Formula & Space group & Functional & Remark & Mean altermagnetic splitting in HSE06 [eV] \\
\hline
FeSbO4 & P2/c & a test of r2SCAN+U's magnetic order (no splitting calculated) & - & 0.000 \\
MnSiN₂ & I4̄2d & a study of an altermagnet's splitting in HSE06 (with r2SCAN's k-mesh correction) & from a coarse k-mesh & 0.076 \\
LiAgMnTe₂ & Fdd2 & a study of an altermagnet's splitting in HSE06 (with r2SCAN's k-mesh correction) & from a coarse k-mesh & 0.052 \\
PdF2-type CoF₂ & - & a study of an altermagnet's splitting in HSE06 (with r2SCAN+U's k-mesh correction) & from a coarse k-mesh & 0.016 \\
NiFeBr₄ & P2₁ & a study of an altermagnet's splitting in HSE06 (with r2SCAN+U+rVV10's k-mesh correction) & - & 0.008 \\
double perovskite Sr₂FeWO₆ & - & a test of r2SCAN+U's magnetic order (no splitting calculated) & - & 0.000 \\
calcite-type FeBO₃ & - & a study of an altermagnet's splitting in HSE06 (with r2SCAN's k-mesh correction) & - & 0.056 \\
Ni4Sb2O9 & Cc & a study of an altermagnet's splitting in HSE06 (with r2SCAN+U's k-mesh correction) & from a coarse k-mesh & 0.028 \\